Within RPBE//r²SCAN+rVV10, the removal of one surface atom as CI4(g) on H-passivated 4H-SiC(0001), one H per surface Si, after H→I exchange of 6.1 atoms per nm² (simulation cell with a 0.98 nm² cross-section parallel to the surface) (remark: not checked against measurements; an upper bound; on the hexagonally stacked one of this polytype's two terraces) is found to have a ΔE_removal at the most favorable site found, with any ligands drawn from the surface of 8.99 eV.
a wurtzite-phase Al0.67Sc0.33N (0001) layer between two grounded Ru (0001) contacts (8 cation planes thick, ordered alloy with zigzag chains of the rarer cation, hcp Ru strained to fit the film, abrupt single-domain model, with 2/3 N added for each outermost cation at its top interface, polarized away from the top interface, at the interface that the polarization points toward) was studied in r²SCAN+rVV10 (remark: not checked against measurements), where its distance between the film's outermost cation plane and the first electrode plane equals 2.53 Å, its first-layer buckling of the electrode equals 0.23 Å, its QTAIM charge per unit area on the closer half of the electrode equals -4.05 e/nm², its mean Bader charge on the outermost nitrogen atoms of the film equals -2.19 e and its largest outward offset of the film's N from its terminal cation layer equals -0.39 Å.
The etch step Cl(g) → Cl (on its neighbour Si), with none of the surface's bonds parted (the first reaction of Cl• near the C-Si back bond of (*Si)2(*SiCl)CCl; C in place of the reacting Si atom) on (2×1) Si(100) with Cl on every dimer atom, one each (simulation cell with a 1.18 nm² cross-section parallel to the surface) was studied in r²SCAN+rVV10 (remark: its electronic state is in doubt; the etchant has already bound at the start; the saddle may be that of another motion), where its r(Si-Cl) at the TS, bond formed equals 2.53 Å and its lower bound on ν‡, the imaginary frequency at the saddle point equals 154 cm^-1.
Within rev-vdW-DF2, the reaction H2* + Cl* → HCl* + H* on Ni/Si-terminated NiSi(010) (axes b < a < c) (remark: this method missed its lab check) is found to have an E_TS − E_IS, with the reactants adsorbed separately as the initial state of 0.85 eV.
An O atom (bonded to 2 In and 2 Zn; 3.54 Å from the defect) at an O vacancy holding one H (charge +1; as H on metal; the missing O was bonded to 1 In, 2 Ga and 1 Zn; nearest metals Ga at 1.9 Å, In at 2.4 Å, Zn at 2.5 Å, Ga at 2.6 Å and Ga at 3.5 Å) in amorphous In-Ga-Zn oxide (In:Ga:Zn = 3:2:1) was studied in LAK on r²SCAN geometries (remark: such values missed their lab check; a learned potential made the glass), where its ¹⁷O NMR quadrupolar coupling parameter C_Q equals 2.86 MHz.
gaseous NiPr2 (name: diisopropylaminyl radical) was studied in ωB97M-V//ωB97X-D3(BJ) (remark: not checked against measurements), where its adiabatic ionization energy (rearranged cation) equals 4.59 eV.
Within DFT (r2SCAN), a Zn atom (bonded to 4 O; 3.44 Å from the defect) at interstitial H (charge -1; as H on metal; nearest metals Zn at 1.7 Å, Ga at 1.7 Å, Ga at 2.8 Å, Ga at 3.0 Å and Ga at 3.4 Å) in amorphous Ga-Zn mixed oxide with a molar Ga-to-Zn ratio of 2:1 (remark: not checked against measurements; a learned potential made the glass; usually not the lowest form at this charge; without the cell's charged background, about 0.2 eV higher per unit of positive charge; with the core hole its sign may differ) is found to have a ΔE_B(Zn 1s, initial state) with respect to the pristine-film Zn average of 0.44 eV and a Zn 1s binding energy shift without final-state effects, relative to the same atom in the absence of the defect of -0.27 eV.
Within hybrid DFT (HSE06), Hf substituting for Al paired with Si substituting for Al (Hf_Al–Si_Al) in theta-aluminium oxide (charge -1, spin 1/2, on the Al site with 4 O at a mean 1.77 Å and the Al site with 6 O at a mean 1.93 Å, about Cs symmetry, nucleus: Hf with 6 O at 2.03 to 2.35 Å, part of the defect and with the most spin) is found to have a spin density integrated over the atom's Voronoi cell of 0.306 electrons, an integrated s spin density inside the atomic PAW sphere of 0.003 electrons, a p-projected spin magnetization within the atom's PAW sphere of 0.007 electrons and a d-orbital spin population in the atom's PAW sphere of 0.221 electrons.
Within DD-PBE0 on HSE06 geometries, Mg substituting for Ga paired with N substituting for O (Mg_Ga–N_O) in beta-gallia (charge +3, spin 1/2, on the O site with 3 Ga at a mean 1.91 Å and the Ga site with 6 O at a mean 2.00 Å, about C1 symmetry, nucleus: Ga with 4 O at 1.77 to 1.98 Å, 2.58 Å from the atom with the most spin) (remark: the isotropic part lacks core polarization) is found to have a ⁶⁹Ga isotropic hyperfine coupling of 74.6 MHz and a Ga-69 dipolar hyperfine constant A_dip (A∥ = A_iso + 2A_dip) of 6.96 MHz.
one O atom on free-standing graphene with a divacancy whose 4 rim atoms each carry one H was studied in RPBE-D3(0) on r²SCAN+rVV10 geometries (remark: barely checked against measurements; a lower state that displaces an atom of the sheet isn't counted), where its energy released on binding the free atom at its most stable site equals 2.47 eV, its energy relative to ½ O2, at its deepest site equals 0.41 eV and its relative stability vs an adatom on the pristine sheet at the deepest site (negative = more stable) equals -0.65 eV.
a shorted capacitor of polar (Pca21) Hf0.5Zr0.5O2 (001) between W(110) electrodes (8 cation planes thick, ordered alloy, bcc W strained to fit the film, abrupt single-domain model, polarization counted from cubic fluorite, with 1/6 O removed for each outermost cation at its top interface, at the bottom electrode) was studied in PBEsol on r²SCAN+rVV10 geometries (remark: the same calculation in r2SCAN+rVV10 missed its lab check; includes any change in the interface's bonding), where its Δφ_Bn on switching P from pointing toward the electrode to pointing away from it equals -0.46 eV.
Within DFT (r2SCAN), MgZnO2 (Pmc21) with 12.5% of the Mg sites occupied by Nb (2.6×10²¹ cm⁻³) (periodically doped ordered alloy, neutral impurities, r2SCAN cell parameters from before doping, excluding SOC) (remark: not checked against measurements; one dopant per cell can't show mixed charge states) is found to have a free electrons per dopant of 1.